We ran transition-state theory on r²SCAN+rVV10 on the reaction O-H* + APTES → O-Si(OEt)2(C3H8N)* + EtOH (APTES = (3-aminopropyl)triethoxysilane) on SiOCH model surface of methylated a-SiO2 (2.8 Si-CH3/nm², 1.4 OH/nm²) (1.45 nm² supercell, gas pressure 10 Pa) (remark: this method missed its lab check on sticking probabilities; one patch of a glass that a learned potential made; the slab may have a lower form) and found that its Arrhenius activation energy at 250 °C, relative to the adsorbed state is 1.14 eV, its log10 of the forward prefactor in s⁻¹ at 250 °C, with the adsorbed state as the initial state is 11.1, its log10 of the forward rate constant from the adsorbed state (s⁻¹) at 250 °C is 0.2, its lg(k_rev/s⁻¹), T = 250 °C is 3.5 and its log10 of the reactive sticking probability at 250 °C is -8.2.